{"formula": "α-cristobalite SiO2(101) surface with 4.9 single silanol groups per nm²", "case": "band of the symmetric C-H stretch of CH3 bonded to Al (3 modes per cell) at the reacting site after the step O-SiMe3* + [AlMe2(OiPr)]2 → O-Al2Me3(OiPr)2* + SiMe4 (earlier: SiMe3(NMe2) binds at O-H and loses NMe2 as HNMe2), A_cell = 1.6 nm²", "xc": "GGA-PBEsol", "remark": "such values missed their lab check in r2SCAN+rVV10; the product may have lower forms", "harmonic wavenumber (intensity-weighted mean) [cm-1]": 2923}
{"formula": "bare p(2x2) Ge(100) slab with buckled Ge–Ge dimers", "case": "band of the umbrella of CH3 bonded to N (mixed with the antisymmetric deformation of CH3 bonded to N; 8 modes per cell) at the reacting site after the step Hf(NMe2)4 → Hf(NMe2)3* + NMe2*, A_cell = 1.3 nm²", "xc": "rev-vdW-DF2", "remark": "the product may have lower forms", "harmonic wavenumber (intensity-weighted mean) [cm-1]": 1380}
{"formula": "clean (0001) surface of the β polymorph of Si3N4", "case": "band of the rock of CH3 bonded to N (mixed with the rock of CH3 bonded to C; the 3rd highest in wavenumber of 3 such; 2 modes per cell) at the reacting site after the step Hf(NEtMe)4 → Hf(NEtMe)3* + NEtMe*, A_cell = 1.5 nm²", "xc": "rev-vdW-DF2", "remark": "such values missed their lab check in r2SCAN+rVV10; the product may have lower forms", "harmonic wavenumber (intensity-weighted mean) [cm-1]": 1037}
{"formula": "molybdenite (molybdenum disulfide)", "sg": "P6_3/mmc", "case": "O_{S}–Ti_{Mo} complex, 2H polytype, at the measured lattice, charge -1, Cs symmetry, local vibrational mode: the 3rd highest of 3, mostly of atoms other than the defect's O, in a phonon gap", "xc": "HSE", "remark": "its lab check passed, but had no case like this", "harmonic wavenumber [cm-1]": 270}